At the r2SCAN level, Cu2BeGeS4 in I-4 (temperature: 300) shows a lattice thermal conductivity along the c axis at room temperature (BTE, r2SCAN) of 8.29 W m-1 K-1.
According to r2SCAN, ordered Cd0.8Zn0.2Se in I-4, no. 82 (temperature: 300) has a lattice thermal conductivity along the c axis at room temperature (BTE, r2SCAN) of 4.63 W m-1 K-1.
According to r2SCAN, ScAlCO in R-3m, no. 166 (temperature: 300) has a lattice thermal conductivity along the c axis at room temperature (BTE, r2SCAN) of 16.21 W m-1 K-1 and a r2SCAN isotope effect P = (κ_pure − κ_nat)/κ_nat on the lattice thermal conductivity at room temperature of 0.1 %.
At the r2SCAN level, Ga3SiCN3 in P3m1, no. 156 (temperature: 300) shows a lattice thermal conductivity along the c axis at room temperature (BTE, r2SCAN) of 119.77 W m-1 K-1.
According to r2SCAN, dimagnesium silicate (Mg2SiO4) in Fd-3m, no. 227 (temperature: 300, grain: 50) has a lattice thermal conductivity along the c axis at room temperature (BTE, r2SCAN) of 33.36 W m-1 K-1 and a fraction of bulk lattice thermal conductivity retained at a grain size of 50 nm at room temperature (r2SCAN) of 45 %. As measured, Mg2SiO4 (forsterite, Pnma) has a thermal conductivity of 5.03 W/(m K) (293 K).
At the r2SCAN level, MgZnO2 in Pna21 (temperature: 300) shows a lattice thermal conductivity along the c axis at room temperature (BTE, r2SCAN) of 26.91 W m-1 K-1.
At the r2SCAN level, Ca3MgSe4 in Cmmm (temperature: 300) shows a lattice thermal conductivity along the c axis at room temperature (BTE, r2SCAN) of 5.63 W m-1 K-1.
At the r2SCAN level, ordered Mg0.75Cd0.25Se in Pmn2_1, no. 31 (temperature: 300) shows a lattice thermal conductivity along the c axis at room temperature (BTE, r2SCAN) of 7.36 W m-1 K-1.
According to r2SCAN, Zn2GeTe4 in I-4 (temperature: 300) has a lattice thermal conductivity along the c axis at room temperature (BTE, r2SCAN) of 3.75 W m-1 K-1.
At the r2SCAN level, Ruddlesden-Popper Sr3Hf2O7 in Cmc2_1, no. 36 (temperature: 300) shows a lattice thermal conductivity along the c axis at room temperature (BTE, r2SCAN) of 2.77 W m-1 K-1.
According to r2SCAN, Cd3BeTe4 in I-42m (temperature: 300) has a lattice thermal conductivity along the c axis at room temperature (BTE, r2SCAN) of 3.81 W m-1 K-1.
According to r2SCAN, Cd2ZnTe3 in Imm2, no. 44 (temperature: 300, grain: 50) has a lattice thermal conductivity along the c axis at room temperature (BTE, r2SCAN) of 4.92 W m-1 K-1 and a fraction of bulk lattice thermal conductivity retained at a grain size of 50 nm at room temperature (r2SCAN) of 37.4 %.